Computed values

rhombohedral zinc monoxide (R$\bar{3}$m) was studied in PBE+D3(BJ), where its m$_e$* equals 0.18 m_0. As measured, ZnO (wurtzite, P63mc) has an electron mass of 0.28 m_e (isotropic).
TiSi2O6 (C222) (on the lattice of Si2GeO6) was studied in r2SCAN (remark: doubtful), where its m$_e$* equals 3.58 m_0.
BaSrHf₂O₆ (Amm2) ((001)-plane biaxial strain: +2%, cell clamped out of plane) was studied in LDA, where its m$_e$* equals 0.46 m_0.
Within LDA, MgS (P63mc) (+1% biaxial strain in the (0001) plane) is found to have a m$_e$* of 0.25 m_0.
Within PBE, monoclinic ZrGe$_3$Si$_2$N$_8$ (Pm) is found to have a m$_e$* of 0.40 m_0.
A sheet of YInTe2Cl2 (+2.4% biaxial strain in its plane) was studied in PBEsol, where its m$_e$* equals 0.77 m_0.
hexagonal WMoSe$_4$ (tungsten molybdenum selenide) (P$\bar{6}$m2) (under biaxial strain of +2.4% in the (0001) plane) was studied in GLLB-SC, where its m$_e$* equals 0.71 m_0.
rhombohedral In$_4$Se$_3$S (R3m) (under biaxial strain of -0.8% in the (0001) plane) was studied in PBE+D3(BJ), where its m$_e$* equals 0.07 m_0.
MnZnO3 (R32) (-3% biaxial strain in the (0001) plane) was studied in PBEsol, where its m$_e$* equals 3.04 m_0.
orthorhombic yttrium monoaluminate (Imma) (uniaxial [001] strain of -0.75%) was studied in PBE, where its m$_e$* equals 0.79 m_0.
Within PBEsol, monoclinic GeSiO$_4$ (P2$_1$) (uniaxial [100] strain of -3%) is found to have a m$_e$* of 0.56 m_0.
Sc2InGaO6 (R3) (-0.75% biaxial strain in the (0001) plane) was studied in PBEsol, where its m$_e$* equals 0.47 m_0.
tetragonal Hf$_2$ZrSnO$_8$ (hafnium zirconium tin oxide) (I$\bar{4}$2m) was studied in mBJ, where its m$_e$* equals 1.48 m_0.
rhombohedral Li$_8$ZrO$_6$ (lithium zirconium oxide) (R$\bar{3}$) was studied in PBEsol (remark: doubtful), where its m$_e$* equals 1.81 m_0.
Within GFN1-xTB (tight binding), SiGe3C4 (P-43m) (+2% uniaxial strain along [001], other dimensions held) is found to have a m$_e$* of 0.54 m_0.
Within PBEsol, hexagonal Y2O2S (P-3m1) (+1% biaxial strain in the (11-20) plane) is found to have a m$_e$* of 0.65 m_0.
Cs₂LiSbI₆ (Fm3̄m) ((001)-plane biaxial strain: -0.75%) was studied in PBE+D4, where its m$_e$* equals 0.33 m_0.
zinc-blende titanium(IV) carbide (F$\bar{4}$3m) was studied in MS2, where its m$_e$* equals 0.48 m_0.
Within PBEsol, rhombohedral manganous sulfide (R$\bar{3}$m) (under biaxial strain of -1.2% in the (0001) plane) (remark: doubtful: the gap is so narrow that the bands may be inverted) is found to have a m$_e$* of 0.62 m_0.
trigonal CsAu$_3$S$_2$ (cesium gold sulfide) (P$\bar{3}$m1) was studied in r2SCAN, where its m$_e$* equals 0.38 m_0.
Within r2SCAN, trigonal Cd$_3$Hg$_3$Be$_5$ZnS$_{12}$ (P31m) (biaxially strained by -4.5% in the (0001) plane, cell otherwise fixed) is found to have a m$_e$* of 0.21 m_0.
Within r2SCAN, monoclinic Ga$_2$Al$_3$BN$_6$ (Cm) is found to have a m$_e$* of 0.30 m_0.
A 2D form of Sn$_2$NBr (+1.6% in-plane uniaxial strain perpendicular to the shortest lattice vector, other dimensions fixed) was studied in PBE (remark: doubtful), where its m$_e$* equals 0.30 m_0.
Within AM05, orthorhombic Sr$_3$HfF$_{10}$ (strontium hafnium fluoride) (Pmmm) (remark: doubtful) is found to have a m$_e$* of 8.00 m_0.